Simulation summary

LAK ΔSCF on r²SCAN geometries predicts that a Ga atom (neighbours O at 1.83, 1.89 and 1.96 Å; H at 1.57 Å; nearest metal Ga at 3.00 Å; 1.57 Å from the defect) at an O vacancy holding two H (charge +2; as one H on metal and a hydroxyl; the missing O was bonded to 1 Ga and 2 Zn; nearest metals Ga at 1.8 Å, Zn at 2.5 Å, Zn at 2.8 Å, In at 3.1 Å and Ga at 3.7 Å) in InGaZnO4 (amorphous, low density, 4.75 g/cm³) (remark: not checked against measurements; a learned potential made the glass; without the cell's charged background, about 0.2 eV higher per unit of positive charge) has a gallium 2p core-level binding energy minus its mean value in the film without defects of 1.23 eV.